Computed values

rev-vdW-DF2 on r²SCAN+rVV10 geometries predicts that a single Pd atom on free-standing 1L 1H-MoS2 with one S vacancy in the upper face at ε = +6% (biaxial tension) (remark: the same calculation in r2SCAN+rVV10 missed its lab check) has a binding energy at the most stable site, relative to the free atom (positive = bound) of 4.81 eV, a transition-state energy relative to the isolated atom, for passage through the sheet of -2.41 eV, a relative energy of the deepest site (zero: adatom on pristine sheet) of -2.13 eV and a saddle-point energy for permeation through the sheet, relative to an adatom on the pristine sheet of 0.26 eV.